DFT results

We ran HSE06 hybrid DFT on N occupying the oxygen site in underdense a-InGaZnO4 (ρ = 5.24 g cm⁻³) (mean over 3 sites with 1 In + 1 Ga + 1 Zn around the replaced O) (remark: a learned potential made the glass; not checked against measurements, and a related check on crystals missed; a single hole may be bound too weakly) and found that its U_eff is 0.79 eV. When a Ti atom (bonded to 4 O, and to 2 Si of the surface) of intact adsorbed Ti(OMe)4 on bare Si(100) slab with p(2×2) dimer buckling (adsorption density 0.85 nm⁻²) is calculated with PBEsol ΔSCF on r²SCAN+rVV10 geometries (remark: not checked against measurements; less sure, as electrons probably drifted into a level that the hole pulls down; less sure for a transition metal in a compound), the core-level Ti 2p3/2 binding-energy shift (relative to Ti bonded to 4 O in gaseous Ti(OMe)4) is -0.76 eV. We ran rev-vdW-DF2 on CH3CH2CH2C adsorbate on NbSi2(10-12), Si-terminated and found that its q_Bader(ads) is -1.63 e, its ΔΦ_ads at an area of 1.53 nm² per adsorbate is -0.20 eV and its highest-frequency harmonic mode of the adsorbate is 3012 cm⁻¹. When the reaction Zr(N(CH3)2)* + H* → Zr* + HN(CH3)2* on Si-terminated ZrSi2(021) (axes c < a < b) is calculated with r²SCAN+rVV10//rev-vdW-DF2 (remark: this method puts whole depositions too far uphill), the reaction energy with each species adsorbed separately is 0.98 eV. We ran r2SCAN meta-GGA on B occupying an interstitial site at the coincidence boundary between Al3Sc(111) and N-terminated TiN(111) (0.87 nm² of interface per solute atom, surface cell ratio 1:4, relative rotation 0°, residual TiN strain -3.4% / -3.4%) (remark: not checked against measurements; an idealized interface, with no sites tried inside the TiN; the conductor would break within itself first) and found that its free surface segregation energy, bulk Al3Sc interstitial site → TiN fracture surface (negative when surface-bound) is -4.08 eV. When AlH(CH3)2 on Al-terminated θ-CuAl2(001) with 6.8 preadsorbed CH3 per nm² (in-plane cell area 1.46 nm²) is calculated with RPBE//rev-vdW-DF2 (remark: the same calculation in rev-vdW-DF2 missed its lab check on clean surfaces; the surface itself rearranges; the layer rearranges into a higher form than its reference, and a lower one may exist), the adsorption energy ΔE_ads (exothermic negative) is 0.57 eV and the shift in adsorption energy vs. the clean surface (positive if weaker) is 1.54 eV. We ran HSEsol on F on O's site next to a vacancy of Ge in rutile GeO2 (space group P42/mnm) (in its lowest form at each charge) (remark: not checked against measurements) and found that its lowest eigenvalue of the elastic dipole tensor in charge state -3, with the Fermi level at the VBM (positive for lattice expansion) is 4.5 eV, its middle principal elastic dipole moment at charge -3, Fermi level at VBM (sign convention: positive expands the crystal) is 13.4 eV and its most positive principal value of the elastic dipole tensor for charge state -3, Fermi level pinned at the VBM (positive for an expansive defect) is 13.9 eV. We ran LAK + Boltzmann transport with a constant relaxation time on LaNi9Si2 (space group I41/amd) (r2SCAN structure) (remark: the same calculation in r2SCAN missed its lab check on Hall coefficients for a constant mean free path; so anisotropic that a polycrystal's value can lie far from the mean) and found that its initial slope dρ_H/dB of the ordinary Hall resistivity for B ∥ a at 295 K (negative if electron-like) is 1.44 ×10⁻¹⁰ m³/C, its normal Hall coefficient at 295 K in a weak magnetic field parallel to c (negative for n-type conduction) is -4.13 ×10⁻¹⁰ m³/C and its orientationally averaged weak-field ordinary Hall coefficient at 295 K is -0.415 ×10⁻¹⁰ m³/C. We ran CCSD(T)//PBE0-D3(BJ) on the gas-phase reaction Ni(C2Me2)(CO)3 → Ni(CO)3 + butyne (C2Me2: 2-butyne, butyne: 2-butyne) and found that its DH_298 (bond dissociation enthalpy) is 75.8 kJ mol⁻¹. When a missing N atom (V_N) in β-Si3N4 (space group #176) (q = -3, 3-fold coordinated N site, host N–Si bond lengths 1.73–1.74 Å) is calculated with r2SCAN meta-GGA (remark: such values missed their lab check; the frozen core may make Si's shifts 10 to 20% too large), the ΔE_B(Si 2p) w.r.t. perfect bulk (initial-state approx., 1 atom, 1.3 Å from defect center) is -2.97 eV, the initial-state chemical shift of the Si 2p binding energy with respect to the defect-free host, averaged over 2 atoms located 1.5 Å from the center of the defect is -3.13 eV, the ΔE_B(Si 2p) w.r.t. perfect bulk (initial-state approx., 1 atom, 3.1 Å from defect center) is -1.51 eV, the ΔE_B(Si 2p) w.r.t. perfect bulk (initial-state approx., 1 atom, 3.2 Å from defect center) is -1.54 eV and the initial-state chemical shift of the Si 2p binding energy with respect to the defect-free host, averaged over 2 atoms located 3.3 Å from the center of the defect is -1.77 eV. We ran ωB97M-V//ωB97X-D3(BJ) on gaseous Rh(OMe)2 (name: dimethoxorhodium) (remark: not checked against measurements) and found that its IP_vert is 8.69 eV, its IP_ad (cation rearranges during geometry optimization) is 6.99 eV, its E(neutral) − E(anion) with both at the neutral equilibrium geometry is 0.98 eV, its EA_ad (rearranged anion structure) is 1.77 eV and its vertical electron detachment energy of the rearranged anion is 2.19 eV. We ran r²SCAN+rVV10 on Sn_Se in free-standing puckered monolayer SnSe (remark: not checked against measurements) and found that its formation energy when neutral (from α-Sn and solid Se) is 2.40 eV, its neutral defect formation energy (Sn-rich) is 1.74 eV and its neutral defect formation energy (Se-rich) is 3.05 eV. When Al(CH3)ClI* → AlClI* + CH3* on Al-terminated γ-TiAl(110) is calculated with r²SCAN+rVV10//rev-vdW-DF2 (remark: the same calculation in rev-vdW-DF2 missed its lab check; the slab's lower magnetic state isn't used), the activation barrier relative to the adsorbed reactant is 0.31 eV and the apparent activation energy relative to the gas-phase reactant is -1.64 eV. We ran rev-vdW-DF2 on HCOO adsorbed on Mo(111) (remark: this method missed its lab check) and found that its E_form (ref. H2O(g), CH4(g), H2(g)) is -0.25 eV. When a free-standing (110) film of 16 cation layers cut from polar orthorhombic (Pca21) Hf0.5Zr0.5O2 (polar axis c, Hf and Zr in alternate planes, bare) is calculated with r²SCAN+rVV10 (remark: the same calculation in HSE06 missed its lab check; the k-mesh can miss a band edge), the ionization energy (IE) from the bulk VBM to the mean vacuum level of the two faces is 6.16 eV. We ran HSE06 hybrid DFT on Ga on Sn's site in rutile SnO2 (space group P42/mnm) (remark: not checked against measurements) and found that its lowest thermodynamically stable charge state is -1 e. We ran DFT (PBEsol) on the band of the Ru-S stretch of S bonded to C and three Ru (the lower in wavenumber of 2 such; one mode per cell) at the reacting site after the step EtSH → SEt* + H* (EtSH dissociates at a bond to H) on Ru(0001) with no preadsorbed species (in-plane cell area of 1.0 nm²) (remark: such values missed their lab check in r2SCAN+rVV10; the product may have lower forms) and found that its vibrational frequency in the harmonic approximation is 317 cm⁻¹. We ran r2SCAN meta-GGA on an additional iridium atom in the amorphous HfO2 matrix (net charge +1, mean of the cells) (remark: a learned potential made the glass) and found that its Bader charge of iridium (Ir) at the saddle point of the diffusion hop is 0.47 e, its total spin magnetic moment at the top of the migration barrier is 0 Bohr magnetons, its d_NN(Ir) at the migration transition state is 1.99 Å and its glass strain energy at the top of the migration barrier is 3.55 eV. When Sn_2 adsorbed on F-covered α-cristobalite SiO2(101) (4.9 F/nm²) (best structure from the search, no reaction with the substrate) is calculated with rev-vdW-DF2 (remark: the same calculation in r2SCAN+rVV10 missed its lab check; the program warned about an electronic state; the flat form isn't level), the average energy per atom needed to remove all atoms of the cluster from the surface to vacuum as free atoms is 1.45 eV. When a substitutional B impurity at the Si site (B_Si) in sinoite (Si2N2O) (lowest-energy structure taken separately for each charge) is calculated with HSE06 hybrid DFT (remark: not checked against measurements), the relaxation volume in charge state 0 is -9.1 Å3. We ran HSE06 hybrid DFT on a Si dangling bond with three Si back-bonds in the near-interface region of Si(001) covered by HfO2 (0.6 Å into the Si from interface 1, the upper (001) face of Si against HfO2, total charge 0, reaction: Si-H → bare Si + H in a nearby bond) (remark: one path at one site in one model; this method missed its lab check) and found that its energy barrier from the initial state to the transition state is 2.40 eV. When the decomposition of chemisorbed or physisorbed CHCHNH2 to surface-bound CHCHNH and H on Al/Ni-terminated NiAl(110) is calculated with harmonic transition-state theory on r²SCAN+rVV10//rev-vdW-DF2 (remark: the same calculation in rev-vdW-DF2 missed its lab check on barriers), the log10 of the forward rate constant in s⁻¹ at 200 °C is 7.6, the log10 of the forward rate constant in s⁻¹ at 300 °C is 8.6, the log10 of the forward rate constant in s⁻¹ at 400 °C is 9.3 and the 300 °C reverse rate constant per site at unit coverages, log10(k/s⁻¹) is 4.2. We ran transition-state theory on optB88-vdW//r²SCAN+rVV10 (no better than guessing on published processes) on the initial uptake of RuO4 after the inhibitor acetic acid (100 Pa; a layer with a one-molecule gap in each cell wherever it stays, which leaves SiOCH with none) on clean Ru(0001) vs. SiOCH modelled as methylated a-SiO2 with 2.8 Si-CH3/nm² and 1.4 OH/nm² (under 10 Pa of precursor) (remark: r2SCAN+rVV10 missed its lab check on sticking probabilities; first steps on ideal surfaces, not a film's selectivity; one patch of a glass that a learned potential made; the slab may have a lower form; this approach missed its lab check on selectivity; uptake on Ru(0001) is rough; uptake on SiOCH may be too low) and found that its orders of magnitude by which uptake on Ru(0001) is faster than on SiOCH at 150 °C is 12.0, its orders of magnitude by which uptake on Ru(0001) is faster than on SiOCH at 250 °C is 10.5 and its orders of magnitude by which uptake on Ru(0001) is faster than on SiOCH at 350 °C is 9.5. When the reaction SnCl2(g) + H* → SnHCl2* (insertion in a surface bond) at a surface Ge atom next to Si on H-terminated Si(001)-(2×1) (in-plane supercell area of 2.36 nm²) is calculated with HSE06-D3(BJ)//r²SCAN+rVV10 (remark: not checked against measurements), the transition-state energy above the adsorbed reactants is 1.47 eV, the transition state energy E_TS referenced to the non-interacting reactants is 0.64 eV, the reverse activation barrier E_a,r is 1.53 eV and the effective activation barrier E_eff (maximum height of any state above any preceding state) is 1.47 eV.